DFT results

Si(100)-(2×1), with one F on each dimer atom, one impact of a neutral 25 eV Ar atom, incident along the normal, aimed at a point 0.1 Å from the middle of the widest gap between the top atoms, on a line that passes 1.89 Å from Si 1.2 Å below the top and 0.15 Å from Si 2.5 Å below the top, slab at 0 K, at the moment of the greatest force on the projectile by r2SCAN molecular dynamics (remark: the slab is thin for this impact; one trajectory, not a mean) → height of the topmost host atom minus that of the projectile 1.12 Å
bare W(100), one impact of a neutral 8 eV He atom, incident along the normal, on a line that passes 1.46 Å from W at the top and 1.59 Å from W at the top, slab at 0 K, depths below the host's highest atom, negative above it by r2SCAN molecular dynamics (remark: one trajectory, not a mean) → projectile depth position (t = 24.5 fs) 0.12 Å, projectile depth position (t = 28 fs) -0.01 Å, projectile depth position (t = 37.1 fs) -0.99 Å, projectile depth position (t = 44.4 fs) -2.10 Å, projectile depth position (t = 47.9 fs) -2.67 Å, projectile depth position (t = 54.9 fs) -3.80 Å
bare Pt(111) slab, one impact of a neutral 14.3 eV Xe atom, angle to normal: 45°, impact parameters: 1.72 Å and 1.99 Å (two top-layer Pt atoms), slab temperature: 0 K, depth origin: topmost host atom, positive downward by r2SCAN molecular dynamics (remark: one trajectory, not a mean) → projectile depth position (t = 1.3 fs) -4.30 Å, projectile depth position (t = 16.5 fs) -3.80 Å, projectile depth position (t = 30.6 fs) -3.34 Å, projectile depth position (t = 44.8 fs) -2.88 Å, projectile depth position (t = 59 fs) -2.42 Å, projectile depth position (t = 73.9 fs) -2.00 Å
bare monoclinic HfO2(-111), one impact of a neutral 35 eV Ar atom, incident along the normal, on a line that passes 0.80 Å from O 1.2 Å below the top and 1.59 Å from Hf 1.2 Å below the top, slab at 0 K, depths below the host's highest atom, negative above it by r2SCAN molecular dynamics (remark: one trajectory, not a mean) → projectile depth position (t = 40.1 fs) 0.83 Å, projectile depth position (t = 79.4 fs) 1.05 Å, projectile depth position (t = 119.8 fs) 0.04 Å, projectile depth position (t = 175.9 fs) -1.83 Å, projectile depth position (t = 211.9 fs) -3.06 Å